compound & space group & system & functional & remark & result \\
\hline
tetragonal Pt$_{3}$Al & P4/mbm & substitutional vanadium on the Pt site (site 1 of 3), 1 in 24 & DFT-r2SCAN & doubtful: the cell's symmetry or starting geometry may have kept it from a lower structure & a-axis lattice constant 5.512 angstrom; unit cell dimension c 7.741 angstrom; average distance from the impurity site to the 12 nearest atoms 2.731 angstrom; per-atom volume change ΔV/V$_{0}$ -0.306 % \\
BaInCrF$_{6}$ & P3m1 & - & DFT-r2SCAN & - & a-axis lattice constant 5.754 angstrom; unit cell dimension c 4.657 angstrom \\
Ge$_{3}$Se$_{2}$Te & P3m1 & - & r2SCAN+rVV10 & - & a-axis lattice constant 4.002 angstrom; unit cell dimension c 10.56 angstrom \\
Re$_{3}$P$_{4}$ & P$\bar{1}$ & substitutional Fe on the Re site (11-fold site), 1 in 15 & DFT-r2SCAN & - & a-axis lattice constant 3.022 angstrom; length of lattice vector b 6.023 angstrom; unit cell dimension c 6.249 angstrom; average distance from the impurity site to the 11 nearest atoms 2.628 angstrom; per-atom volume change ΔV/V$_{0}$ -1.115 % \\
ZrTiTe$_{4}$ & P2/m & substitutional vanadium on the Zr site, 1 in 4 & r2SCAN+rVV10 & - & a-axis lattice constant 6.645 angstrom; length of lattice vector b 3.848 angstrom; unit cell dimension c 6.687 angstrom; average distance from the impurity site to the 6 nearest atoms 2.784 angstrom; per-atom volume change ΔV/V$_{0}$ -2.005 % \\
InAl$_{2}$NAs$_{2}$ & Cm & substitutional O on the N site, 1 in 6 & DFT-r2SCAN & - & a-axis lattice constant 12.69 angstrom; length of lattice vector b 3.855 angstrom; unit cell dimension c 5.268 angstrom; per-atom volume change ΔV/V$_{0}$ 1.992 % \\
Li$_{2}$RaSiS$_{4}$ & I$\bar{4}$2m & - & DFT-r2SCAN & - & a-axis lattice constant 6.649 angstrom; unit cell dimension c 8.285 angstrom; mass density 3.593 g cm⁻³; average distance from each atom to its closest neighbor 2.378 angstrom; minimum distance between any two atoms 2.133 angstrom \\
Ca$_{5}$SbP$_{2}$ & Fmmm & substitutional Se on the P site, 1 in 8 & DFT-r2SCAN & - & a-axis lattice constant 11.25 angstrom; length of lattice vector b 11.24 angstrom; unit cell dimension c 13.74 angstrom; average distance from the impurity site to the 8 nearest atoms 3.063 angstrom; per-atom volume change ΔV/V$_{0}$ 0.358 % \\
Ti$_{2}$ZnN & - & (10$\bar{1}$0) slab, about 13 Å thick & DFT-PBEsol & - & a-axis lattice constant 2.986 angstrom; length of lattice vector b 13.22 angstrom; average distance from each atom to its closest neighbor 2.185 angstrom; vertical distance between the top and bottom atoms 11.35 angstrom \\
ZrTiAs$_{2}$ & R3m & - & DFT-r2SCAN & - & a-axis lattice constant 3.707 angstrom; unit cell dimension c 19.15 angstrom; mass density 6.315 g cm⁻³; average distance from each atom to its closest neighbor 2.620 angstrom; minimum distance between any two atoms 2.559 angstrom \\
Ti$_{3}$IrO & I4/mcm & - & DFT-r2SCAN & - & a-axis lattice constant 5.682 angstrom; unit cell dimension c 8.323 angstrom \\
SrIr$_{4}$Zn$_{8}$ & C2/m & - & DFT-r2SCAN & - & a-axis lattice constant 10.27 angstrom; length of lattice vector b 8.618 angstrom; unit cell dimension c 5.576 angstrom \\
NaLaTl$_{2}$I$_{6}$ & R3 & substitutional Zn on the Na site, 1 in 4 & DFT-r2SCAN & - & a-axis lattice constant 8.519 angstrom; unit cell dimension c 21.68 angstrom; average distance from the impurity site to the 6 nearest atoms 3.285 angstrom; per-atom volume change ΔV/V$_{0}$ -0.796 % \\
Cs$_{3}$RbCd$_{2}$Pb$_{2}$ & Pm & - & DFT-r2SCAN & - & a-axis lattice constant 7.306 angstrom; length of lattice vector b 7.006 angstrom; unit cell dimension c 7.644 angstrom \\
InGaP$_{2}$ & P1 & substitutional Zn on the Ga site (site 2 of 2), 1 in 8 & DFT-r2SCAN & - & a-axis lattice constant 3.994 angstrom; length of lattice vector b 6.946 angstrom; unit cell dimension c 6.971 angstrom; average distance from the impurity site to the 4 nearest atoms 2.377 angstrom; per-atom volume change ΔV/V$_{0}$ -0.217 % \\
In2CuAu3Sn3 & P3m1 & Zn substituting for In (4-fold site), 1 in 8 & DFT-r2SCAN & - & a-axis lattice constant 4.586 angstrom; unit cell dimension c 11.16 angstrom; average distance from the impurity site to the 4 nearest atoms 2.699 angstrom; per-atom volume change ΔV/V$_{0}$ -1.213 % \\
ZrCo$_{4}$Au & F$\bar{4}$3m & - & DFT-r2SCAN & - & a-axis lattice constant 6.857 angstrom \\
GaAl$_{3}$B$_{2}$As$_{6}$ & P3m1 & substitutional Si on the As site (site 3 of 6), 1 in 24 & DFT-r2SCAN & - & a-axis lattice constant 3.802 angstrom; unit cell dimension c 18.94 angstrom; average distance from the impurity site to the 4 nearest atoms 2.388 angstrom; per-atom volume change ΔV/V$_{0}$ -0.139 % \\
Ti3Mo2Al & P4/mmm & - & DFT-r2SCAN & - & a-axis lattice constant 3.228 angstrom; unit cell dimension c 9.214 angstrom \\
rhombohedral LaNiO$_{3}$ & - & substitutional Na on the La site, 1 in 8 & DFT-PBEsol & - & a-axis lattice constant 5.380 angstrom; unit cell dimension c 12.93 angstrom; average distance from the impurity site to the 9 nearest atoms 2.667 angstrom; per-atom volume change ΔV/V$_{0}$ -1.186 % \\
TaW$_{3}$S$_{5}$Se$_{3}$ & P1 & - & r2SCAN+D3(BJ) & - & a-axis lattice constant 3.258 angstrom; length of lattice vector b 5.644 angstrom; unit cell dimension c 12.96 angstrom \\
MnFe$_{5}$Pd$_{2}$ & Cmmm & substitutional Co on the Pd site, 1 in 8 & DFT-r2SCAN & - & a-axis lattice constant 8.357 angstrom; length of lattice vector b 8.460 angstrom; unit cell dimension c 2.946 angstrom; average distance from the impurity site to the 14 nearest atoms 2.701 angstrom; per-atom volume change ΔV/V$_{0}$ -1.433 % \\
HfNiAl & P$\bar{6}$2m & - & DFT-r2SCAN & - & a-axis lattice constant 6.828 angstrom; unit cell dimension c 3.422 angstrom \\
CdHgTe$_{2}$ & P3m1 & substitutional Tl on the Hg site, 1 in 9 & DFT-r2SCAN & - & a-axis lattice constant 4.662 angstrom; unit cell dimension c 7.626 angstrom; average distance from the impurity site to the 4 nearest atoms 3.020 angstrom; per-atom volume change ΔV/V$_{0}$ 1.372 % \\
Hf$_{2}$FeIr & P4/mmm & - & DFT-r2SCAN & - & a-axis lattice constant 4.530 angstrom; unit cell dimension c 3.252 angstrom \\
Zr3S2Se4 & C2/m & - & r2SCAN+D3(BJ) & - & a-axis lattice constant 13.87 angstrom; length of lattice vector b 3.748 angstrom; unit cell dimension c 8.880 angstrom; mass density 4.872 g cm⁻³; average distance from each atom to its closest neighbor 2.609 angstrom; cell angle beta (conventional cell) 105.2 ° \\
Heusler FeCo2Ge & Fm-3m & In substituting for Ge, 1 in 8 & DFT-r2SCAN & - & a-axis lattice constant 5.731 angstrom; average distance from the impurity site to the 8 nearest atoms 2.562 angstrom; per-atom volume change ΔV/V$_{0}$ 1.422 % \\
Ba2PtPd3Ga4 & C222 & Zn substituting for Pd (5-fold site), 1 in 9 & DFT-PBEsol & - & a-axis lattice constant 6.333 angstrom; length of lattice vector b 6.279 angstrom; unit cell dimension c 10.38 angstrom; average distance from the impurity site to the 5 nearest atoms 2.666 angstrom; per-atom volume change ΔV/V$_{0}$ 0.453 % \\
LiCdPSe$_{4}$ & I$\bar{4}$ & substitutional Mg on the Li site, 1 in 5 & DFT-r2SCAN & - & a-axis lattice constant 6.273 angstrom; unit cell dimension c 9.666 angstrom; average distance from the impurity site to the 4 nearest atoms 2.591 angstrom; per-atom volume change ΔV/V$_{0}$ -0.170 % \\
MgZn3Te4 & Amm2 & Cd substituting for Zn (site 1 of 2), 5.56% Cd & DFT-HSE06 & - & a-axis lattice constant 4.407 angstrom; length of lattice vector b 8.835 angstrom; unit cell dimension c 12.50 angstrom; average distance from the impurity site to the 4 nearest atoms 2.819 angstrom; per-atom volume change ΔV/V$_{0}$ 0.802 % \\
K$_{2}$LiBO$_{3}$ & C2 & - & DFT-r2SCAN & - & a-axis lattice constant 8.716 angstrom; length of lattice vector b 6.062 angstrom; unit cell dimension c 7.330 angstrom \\
Cu$_{2}$CrGaO$_{4}$ & C2/m & - & DFT-r2SCAN & - & a-axis lattice constant 5.114 angstrom; length of lattice vector b 2.975 angstrom; unit cell dimension c 11.42 angstrom \\